Within CHGNet 0.3.0 (machine-learned potential), Pb3SnSe4 [R-3m] (-3% biaxial strain in the (0001) plane) is found to have a ΔE vs. the undeformed cell of 2.861 meV atom⁻¹ and a mean in-plane stress (negative in compression) of -0.491 GPa.

L12 CrNi3 [Pm-3m] (+1% uniaxial strain along [001]) was studied in DFT (r2SCAN), where its cell volume per atom equals 11.0 Å^3/atom.

monoclinic PbS6Sn5 [#12] was studied in DFT (PBEsol) (remark: without LO-TO splitting), where its highest-frequency Γ mode without LO–TO splitting equals 228 1/cm.

tetragonal Mg2PbSb4Si [#82] ((001) biaxial strain, ε = -1.6%) was studied in vdW-DF2, where its ΔE vs. the undeformed cell equals 2.525 meV atom⁻¹ and its mean in-plane stress (negative in compression) equals -0.697 GPa.